crystal  symmetry  case  theory  remark  result
SiHI3* → SiHI2* + I* on Co/Si-terminated CoSi2(110)  -  -  harmonic transition-state theory on optB88-vdW//rev-vdW-DF2  the same calculation in rev-vdW-DF2 missed its lab check on barriers; an earlier saddle may be higher; it probably has a faster way to split; no saddle, and the path may rise further  log10 of the forward rate constant in s⁻¹ (200 °C) 10.6; log10 of the forward rate constant in s⁻¹ (300 °C) 11.0; log10 of the forward rate constant in s⁻¹ (400 °C) 11.2; log10 of the backward rate constant in s⁻¹ (300 °C, per site at unit coverages) -0.2; log10 of the reaction probability per collision from the gas (300 °C) 0.0
bulk ZnSe (F-43m) in which As substitutes for 6.25% of the Se (N_As = 1.4×10²¹ cm⁻³)  -  periodic dopants in charge state q = 0, undoped lattice parameters from r2SCAN, w/o SOC  HSE06 on r2SCAN geometries  not checked against measurements  Fermi level below the valence band edge (undoped host with as many holes in rigid bands) 0.231 eV; density of states at the Fermi level (undoped host with as many holes in rigid bands) 9.2e+21 per eV per cm³
clean GaSb(110)  -  reaction NH3(g) → NH2* + H* (dissociative adsorption; NH2 goes to the Ga atom and H to the Sb atom) at two bonded surface atoms (bare Ga and bare Sb), 1.58 nm² cell  RPBE//r2SCAN+rVV10  r2SCAN+rVV10 missed its lab check on barriers  activation barrier (from the adsorbed state) 2.01 eV; transition-state energy (relative to the separated reactants) 1.38 eV; reverse barrier 0.58 eV
aqueous-phase ligand substitution step [WO4]²⁻ + C3H6O3 ⇄ [WO3(C3H4O3)]²⁻ + H2O  -  ligand, in any protonation state: L-lactate  PBE0-D3(BJ)/SMD//B3LYP-D4 with no outer waters  not checked against measurements, and ωB97M-V/SMD's mean absolute error on binding constants is 9.3 log units  log10 of the equilibrium constant at 25 °C 6.8
wurtzite-phase Al0.67Sc0.33N(0001) layer between two molybdenum (110) contacts held at the same potential  -  8 cation planes thick, ordered alloy with zigzag chains of the rarer cation, bcc Mo strained to fit the film, abrupt single-domain model, with Nb in place of the metal of the electrode's first plane at its top interface, polarized toward the top interface  LDA on r2SCAN+rVV10 geometries  not checked against measurements  shift of the top interface's electron barrier from the unmodified interface's -0.07 eV
α-As2Te3  C2/m  lithium replacing arsenic (LiAs), at the 4i position with 3 Te nearest neighbours at 2.67 Å on average  DD-RSH-CAM  -  distance from the Li atom to its nearest neighbour, Te (charge 0) 2.86 Å; displacement of the Li atom from the lattice site (charge 0) 0.61 Å; distance from the Li atom to its nearest neighbour, Te (charge -2) 2.69 Å; displacement of the Li atom from the lattice site (charge -2) 0.31 Å
tetragonal GeO2  -  technetium replacing germanium (TcGe), charge +2, spin 1/2, about D2h symmetry, nucleus: Ge with 6 O at 1.84 to 1.92 Å, 2.96 Å from the atom with the most spin, mean of 2 alike  PBEsol on HSE06 geometries  the isotropic part lacks core polarization  isotropic ⁷³Ge hyperfine coupling a -44.1 MHz; axial ⁷³Ge hyperfine coupling b (A∥ = a + 2b) -1.39 MHz
β-phase Si3N4 (0001) surface functionalized with fluorine at 6.0 atoms/nm² and NH at 6.0 groups/nm²  -  etch step (*N)2(*NH)SiF + FNO(g) → (*N)2SiF2 + *NH(NO) (FNO breaking the Si-N back bond (to *NH)), 1.50 nm² surface cell  r2SCAN+rVV10  -  zero-point correction to the activation barrier (from the adsorbed state) 0.04 eV; zero-point correction to the transition-state energy (relative to the separated reactants) 0.06 eV; zero-point correction to the adsorption energy before reaction 0.02 eV; zero-point correction to the reaction energy (from the separated reactants to the product) 0.10 eV
[Au(C2H3N3)(H2O)3]³⁺ + C2H3N3 ⇌ [Au(C2H3N3)2(H2O)2]³⁺ + H2O in water  -  ligand, in any protonation state: 1,2,4-triazole  LC-ωPBE-D3(BJ)/SMD//B3LYP-D4 with no outer waters  the same calculation in ωB97M-V/SMD missed its lab check; the method's mean absolute error on like measurements is 10.4 log units  log10 of the binding constant at 25 °C 14.8
HfO2  Pca21  La on Hf's site next to La on Hf's site, charge -1, spin 1/2, about C1 symmetry, nucleus: O with 3 Hf at 2.13 to 2.23 Å and 1 O at 2.25 Å, with the most spin  PBEsol on HSE06 geometries  this charge is never the stable one; the defect's images may have set the spin's place; the electron may be partly the host's own  isotropic ¹⁷O hyperfine coupling a -35.3 MHz; axial ¹⁷O hyperfine coupling b (A∥ = a + 2b) -69.1 MHz; quadrupole coupling eQVzz/h of ¹⁷O -5.94 MHz; net spin on the atom (in its Voronoi cell) 0.443 electrons
a-In–Ga–Zn–O with cation ratio In:Ga:Zn = 1:2:1  -  In atom (bonded to 6 O; 3.04 Å from the defect) at interstitial H (charge +1; as a hydroxyl; nearest metals Ga at 2.3 Å, Ga at 2.6 Å, In at 2.7 Å, Ga at 2.8 Å and In at 3.0 Å)  r2SCAN  such values missed their lab check, which had only other elements; a learned potential made the glass  quadrupole coupling C_Q of ¹¹⁵In -178 MHz; field-gradient asymmetry η 0.28
reconstructed F-terminated amorphous SiO2  -  one impact of a neutral 35 eV Ar atom, normal incidence, aimed 0.1 Å from the highest Si atom, on a line passing 0.89 Å from an F 0.8 Å above the top and 0.10 Å from an Si 0.4 Å below the top, slab at 0 K, depths below the host's highest atom, negative above it  r2SCAN molecular dynamics  one trajectory, not a mean; a learned potential made the glass  kinetic energy of the slab (at 34.9 fs) 18.02 eV; kinetic energy of the slab (at 51.2 fs) 17.50 eV; kinetic energy of the slab (at 65.7 fs) 16.45 eV; kinetic energy of the slab (at 80.3 fs) 14.77 eV; kinetic energy of the slab (at 122.1 fs) 9.59 eV; kinetic energy of the slab (at 204 fs) 9.93 eV
zinc-blende GaP  F-43m  Zn on Ga's site next to Zn on Ga's site, charge -1, spin 1/2, about C2v symmetry, nucleus: P with 4 Ga at 2.36 to 2.38 Å, 7.7 Å from the atom with the most spin, mean of 2 alike  DD-PBE0 on HSE06 geometries  probably depends on the cell's size  net spin on the atom (in its Voronoi cell) 0.026 electrons
bare Ge(001)-2×1 surface  -  reaction AsH2C(CH3)3(g) → AsHC(CH3)3* + H* (dissociative adsorption; AsHC(CH3)3 goes to the Ge atom and H to the Sn atom) at the two atoms of one dimer (bare Ge and bare Sn), 2.56 nm² surface cell  RPBE//r2SCAN+rVV10  not checked against measurements  adsorption energy before reaction (negative if bound) -0.29 eV; reaction energy (from the separated reactants to the product) -0.23 eV
reaction Ru(dmbd)(CO)3* + O* → Ru(dmbd)(CO)2* + CO2* on Ru(10-15) precovered with 5.9 O per nm²  -  1.69 nm² cell, dmbd: 2,3-dimethylbutadiene  r2SCAN+rVV10//rev-vdW-DF2  the same calculation in rev-vdW-DF2 missed its lab check on clean surfaces' barriers; the layer rearranges into a higher form than its reference, and a lower one may exist; the search may have missed a lower arrangement of the layer; the clean surface was searched harder than the layer; it binds differently on the clean surface; the clean surface's cell may differ in width; the clean surface's value is doubtful  energy of the transition state less that on the clean surface, both relative to the gas 2.20 eV
amorphous In2O3  -  reaction In-O + HBr → In-Br + H-O of one molecule with one In-O bond, at one 2.07 Å bond picked for a low transition state and for a low product, with the attacked In bonded to 5 O, and the leaving O to 3 In at angles of 93° and 115° to the bond  r2SCAN+rVV10  this method missed its lab check on reaction energies; a learned potential made the glass; other bonds change too; the search is unsure in glasses with a metal; the molecule splits at another bond first; the attacked bond doesn't fully break  reaction energy (from the free gas and the empty glass, negative if favourable) -0.39 eV
reaction SiCl3OC(CH3)(CHC(CH3)(O))* → SiCl2OC(CH3)(CHC(CH3)(O))* + Cl* at the Ni/Si-terminated NiSi(010) surface, with lattice constants b < a < c  -  -  optB88-vdW//rev-vdW-DF2  the same calculation in rev-vdW-DF2 missed its lab check; a lower, chelated state may have been missed  activation barrier from the adsorbed reactant 0.68 eV
polar o-Hf0.5Zr0.5O2 with 12.5% of the cations replaced by La and 3.12% of the O sites left vacant as compensation  -  ε = 0% (biaxial), (001) film, Hf14Zr14La4O62 SQS supercell, uniform P reversal, oxygen moving across the cation planes via a Pbcm structure  HSE06 on r2SCAN+rVV10 geometries  not checked against measurements; includes an atom's hop to another site  switching barrier 195.5 meV per formula unit
a-In-Zn-O (cation ratio In:Zn = 1:3)  -  H atom (neighbours In at 1.81 Å (which has 4 O), Zn at 1.94 Å (3 O), Zn at 2.20 Å (4 O); nearest O at 2.57 and 2.64 Å) at an O vacancy holding two H (charge +2; as one H on metal and a hydroxyl; the missing O was bonded to 1 In and 3 Zn; nearest metals In at 1.9 Å, Zn at 2.2 Å, Zn at 2.2 Å, Zn at 2.3 Å and In at 3.3 Å)  r2SCAN  such values missed their lab check, which had only other elements; a learned potential made the glass  quadrupole coupling C_Q of ²H 0.045 MHz; field-gradient asymmetry η 0.52
3C-SiC  F-43m  B on C's site next to N on C's site, 3C polytype, charge +1, spin 1/2, about Cs symmetry, nucleus: N with 4 Si at 1.88 to 1.92 Å, part of the defect, 3.11 Å from the atom with the most spin  HSE06  -  isotropic ¹⁴N hyperfine coupling a -0.57 MHz; axial ¹⁴N hyperfine coupling b (A∥ = a + 2b) 0.06 MHz; quadrupole coupling eQVzz/h of ¹⁴N -0.34 MHz; field-gradient asymmetry η 0.27; net spin on the atom (in its Voronoi cell) -0.002 electrons; net p spin on the atom (in its PAW sphere) -0.001 electrons
six-coordinated surface site of ScF3(100)  -  reaction Sc(NMe2)2* + F* → Sc vacancy + ScF(NMe2)2(g) at a top Sc atom (originally bonded to 6 F), 1.62 nm² surface cell  HSE06-D3(BJ)//r2SCAN+rVV10  not checked against measurements; a state may be metastable; includes a rearrangement of the surface; the vacancy's form may be peculiar to r2SCAN+rVV10  desorption energy of the etch product 5.10 eV
aqueous-phase scission of the tantalum–oxygen bond in TaO(OH)2-OTaO(OH)2 (a molecular model for Ta2O5) by the HF2⁻ ion  -  2 extra explicit H2O, [etchant] = 1 M, incoming ligand coordinates to the metal first  ωB97M-V/SMD//B3LYP-D4  this method missed its lab check; includes the metal's uptake of water; the metal may hold too few waters; forms with a further bridge, which can be much lower, were left out  electronic energy of the product complex relative to the separated reactants -177.9 kJ/mol
alpha-Al2O3  R-3c  C on Al's site next to Ca on Al's site, in its lowest form at each charge  r2SCAN  the supercell may bias an open shell's anisotropy; not checked against measurements  slope of the formation energy with tensile biaxial strain in the (001) plane (charge -1, Fermi level at the valence band top) -553 meV/%; slope of the formation energy with tensile strain under uniaxial stress along [100] (charge -1, Fermi level at the valence band top, minimum over orientations) -277 meV/%; slope of the formation energy with tensile strain under uniaxial stress along [100] (charge -1, Fermi level at the valence band top, maximum over orientations) -154 meV/%
unsupported 6-cation-layer ZrO2 (001) slab cleaved from the monoclinic P21/c phase  -  2×1 cell, bare, 2 N on O sites and 1 O vacancy per 54 Å² cell, dopants in the second cation layer  LDA on r2SCAN+rVV10 geometries  the same calculation in r2SCAN+rVV10 missed its lab check; includes a move of the O vacancy to the surface; the doped film is only metastable with the dopants in the middle  segregation energy from the film's middle (negative if favorable) -0.248 eV per N